Simulation summary

Crystal	Symmetry	System	Method	Remark	Result
Cd4Hg6Se4TeS5	Pm	-	Stillinger-Weber (force field)	-	G$_{H}$ 24.92 GPa; Hill-averaged Young's modulus 65.33 GPa; highest Γ-point phonon frequency of the simulation cell 362.5 cm⁻¹; Cd$_{2}$Hg$_{3}$Se$_{2}$Te$_{3}$–Cd$_{2}$Hg$_{3}$Se$_{2}$S$_{3}$ mixing energy (R3m endmembers as reference) 15.45 meV atom⁻¹; isotropic Poisson ratio (VRH) 0.311; longitudinal wave velocity of the polycrystalline aggregate 3.614 km s⁻¹
Ti$_{5}$Se$_{4}$	I4/m, #87	P dopant on a Se site, 1-in-12 replacement	HISS	-	DOS within ~0.4 eV of E$_{F}$ 0.474 states/eV per atom
ordered CdS$_{0.6}$Se$_{0.4}$	Immm, #71	-	r²SCAN	-	unit-cell edge length a 3.918 Å; b 5.554 Å; c-axis lattice parameter 19.62 Å
Ru$_{2}$InSn	P4/mmm, #123	neutral Sn monovacancy, 32-site supercell, all Δμ = 0 relative to the elemental phases	PBEsol	doubtful	formation energy 3.42 eV
ordered Mg$_{0.25}$Cd$_{0.25}$Zn$_{0.5}$Se	P3m1, #156	-	HSE06	-	calculated largest spacing between adjacent energy levels near the Fermi level 2.084 eV; calculated ε(lowest unoccupied) − ε(highest occupied) 2.084 eV
LiCuAl$_{2}$Se$_{4}$	I-4, #82	neutral Al-on-Cu antisite, 64-site supercell, all Δμ = 0 relative to the elemental phases	PET-OMat-S (machine-learned potential)	-	formation energy 0.91 eV
ReFeP	-	(010) film, t ≈ 8 Å, outermost Fe atoms replaced with Cr	PBEsol+DMFT	-	maximum long-time d-shell magnetic moment in the paramagnetic phase 3.192 μB; largest instantaneous d-shell magnetic moment 3.497 μB
Hf$_{2}$Zr$_{2}$N$_{3}$	C2/m, #12	(1 1 0) slab, d$_{slab}$ = 9.2 Å	r²SCAN	-	surface energy per unit area 2.43 J/m^2
GeO$_{2}$	I4/m, #87	vanadium dopant on a Ge site, 8.33% V substitution	HSE06	-	calculated ε(lowest unoccupied) − ε(highest occupied) 3.216 eV; total magnetization of the cell 1 μB; highest spin moment of any atom 0.847 μB
Ti$_{6}$CoSe$_{2}$	P-62m, #189	(10-10) slab, d$_{slab}$ = 5.9 Å	vdW-DF3-opt2	-	calculated E$_{g}$ 0.00 eV
MnCo$_{3}$B$_{2}$	Fmm2, #42	(1 1 0) slab, d$_{slab}$ = 7.2 Å	HSE03	-	work function 4.20 eV
ordered Rb$_{0.5}$K$_{0.5}$CO	Cmcm, #63	-	WC	doubtful	harmonic mean of the directional hole effective masses 2.620 m_e